(110)-oriented Pt3Ru surface [P4/mmm], film thickness 7.7 Å | r²SCAN (remark: doubtful) | DOS within ~0.2 eV of EF 1.360 states/eV per atom
CaZrP2 [R3m] | HSE | DOS within ~0.2 eV of EF 0.092 states/eV per atom
GaGe3Ti2 [Amm2] | r²SCAN | DOS within ~0.2 eV of EF 0.310 states/eV per atom
Sc2AsS [R-3m], (11-20) surface, 3.7 Å film | r²SCAN | DOS within ~0.2 eV of EF 0.657 states/eV per atom
(11-20)-oriented CoNi3 surface [R-3m], film thickness 3.7 Å | HSE | DOS within ~0.2 eV of EF 0.197 states/eV per atom | near-EF spin polarization 8.65 % | largest on-site spin moment 2.233 Bohr magnetons
(110)-oriented AlRu4Ta2Ti surface [P4/mmm], film thickness 4.4 Å | HSE | DOS within ~0.2 eV of EF 0.479 states/eV per atom
GaMnSn, (001)-oriented slab, ~12 Å thick, outermost Sn replaced by In | HSE | DOS within ~0.2 eV of EF 0.375 states/eV per atom | near-EF spin polarization -3.49 % | largest on-site spin moment 3.819 Bohr magnetons
Hf2WTiO8 [Immm], (001) surface, 10.1 Å film | r²SCAN | DOS within ~0.2 eV of EF 0.254 states/eV per atom
(10-10)-oriented InMg2Y3 surface [P-3m1], film thickness 9.1 Å | HSE | DOS within ~0.2 eV of EF 0.902 states/eV per atom
(010)-oriented AgAu4Cu3Sn4 surface [C2/m], film thickness 19.6 Å | HISS (remark: doubtful: the k-mesh, or the interpolation on it, may be too coarse) | DOS within ~0.2 eV of EF 0.360 states/eV per atom
Al5Ni2, (001)-oriented slab, ~10 Å thick, outermost Al replaced by Ga | BEEF-vdW | DOS within ~0.2 eV of EF 0.407 states/eV per atom
(101)-oriented Ag4CuZn5 surface [P4/mmm], film thickness 11.5 Å | r²SCAN | DOS within ~0.2 eV of EF 0.248 states/eV per atom
AgSn [I4/m] | r²SCAN | DOS within ~0.2 eV of EF 0.362 states/eV per atom
Ta [Im-3m], (001) surface, 8.2 Å film | r²SCAN+SOC | DOS within ~0.2 eV of EF 0.806 states/eV per atom
Pt6Ni5Al [C2/m], (100) surface, 6.5 Å film | PBEsol+SOC | DOS within ~0.2 eV of EF 1.422 states/eV per atom | largest on-site spin moment 0.704 Bohr magnetons | highest atom-resolved orbital moment mL in absolute value 0.084 Bohr magnetons
(100)-oriented CoFeTa4 surface [I422], film thickness 9.0 Å | HISS (remark: doubtful: the k-mesh, or the interpolation on it, may be too coarse) | DOS within ~0.2 eV of EF 0.522 states/eV per atom